gallium arsenide, Ir$_{Ga}$ center, spin-polarized, total moment 0 μB at charge state +2 and 1 μB at charge state +1 / HISS (remark: such values missed their lab check) / vertical photoluminescence energy for electron capture at charge +2: 1.42 eV / vertical photoionization energy for hole emission from charge state +2: 0.30 eV
β-Si3N4 in P63/m, P on Si's site next to P on Si's site, net spin 1 μB at charge +1 and 0 μB at charge 0, in a metastable form at charge 0 / HISS (remark: one charge is never the lowest (negative U); such values missed their lab check) / vertical photoluminescence energy for electron capture at charge +1: 1.59 eV / vertical defect-to-conduction-band transition energy, initial charge 0: 4.63 eV / vertical luminescence energy for valence-band hole capture, initial defect charge 0: 2.00 eV / vertical photoionization energy for hole emission from charge state +1: 5.03 eV
monoclinic hafnium oxide, nearest-neighbor Ti$_{Hf}$–N$_{i}$ pair, total spin moment of 0 μB in the +3 charge state and 1 μB in the +2 charge state, with a metastable structure in the +2 charge state / DD-r²SCAN (remark: it has rearranged away from the named sites; the host also self-traps holes; such values missed their lab check) / vertical luminescence energy for valence-band hole capture, initial defect charge +2: 2.43 eV / vertical photoionization energy for hole emission from charge state +3: 4.65 eV
monoclinic zirconia in P2$_{1}$/c, Zn$_{Zr}$ center, spin-polarized, total moment 2 μB at charge state +2 and 1 μB at charge state +1 / DFT (r2SCAN) (remark: the same atoms are lower as another defect; one charge is never the lowest (negative U); such energies were too low in their lab check) / vertical photoluminescence energy for electron capture at charge +2: 3.12 eV
4H-silicon carbide, nearest-neighbor Sc$_{Si}$–C$_{i}$ pair, Si_k site, net magnetic moment 0 μB when the charge is +1 and 1 μB when it is 0 / HISS (remark: a lower electronic state was found; such values missed their lab check) / vertical photoluminescence energy for electron capture at charge +1: 1.07 eV / vertical defect-to-conduction-band transition energy, initial charge 0: 2.70 eV / vertical luminescence energy for valence-band hole capture, initial defect charge 0: 0.98 eV / vertical photoionization energy for hole emission from charge state +1: 2.61 eV